DFT results

Task: estimate the DFT (PBEsol) result for the (001) surface of Al3Ru2 in I4/mmm (14.4 Å thick film).
Answer: electron work function 3.36 eV

Task: estimate the SevenNet-l3i5 (machine-learned potential) result for a neutral Al vacancy (site 1 of 4) in InAl4P5 in Cm (30-atom cell, from the pure elements).
Answer: defect formation enthalpy ΔH_f 3.85 eV

Task: estimate the r2SCAN meta-GGA result for a Ga-for-Ge substitution (Ga_Ge) (4-fold site) in Ge3IrLa in I4mm (16.7% Ga doping).
Answer: N(E) within ~0.4 eV of E_F 0.300 states/eV per atom

Task: estimate the DFT (PBEsol) result for GaN2Sc in Pmn21.
Answer: mean atomic volume 12.6 Å³/atom

Task: estimate the DFT (PBEsol) result for the (001) surface of Ni3Sn4 in C2/m (5.0 Å thick film).
Answer: N(E) within ~0.2 eV of E_F 0.705 states/eV per atom

Task: estimate the DFT (PBE) result for CuAu-ordered InGaP2 in P-4m2.
Answer: Voigt–Reuss–Hill shear modulus 38.88 GPa, polycrystalline Young's modulus (Hill) 97.75 GPa, highest phonon frequency at q = 0 for the cell used in the calculation 331.1 1/cm, ΔE_mix vs. F-43m InP and F-43m GaP 24.93 meV/atom, VRH Poisson's ratio 0.257 and polycrystalline longitudinal sound velocity 5.234 km/s

Q: What does DFT (PBE) give for the (110) surface of B1 HfN (12.7 Å thick film)?
A: The calculated bandgap energy is 0.00 eV.
As measured, bulk HfN (Fm-3m) has a band gap of 0 eV (a metal, no gap).

Q: What does DFT-LDA give for the (001) surface of GdN in Fm-3m (12.2 Å film) (remark: doubtful)?
A: The N(E) within ~0.2 eV of E_F is 0.033 states/eV per atom and the spin polarisation in the vicinity of the Fermi level is 51.01 %.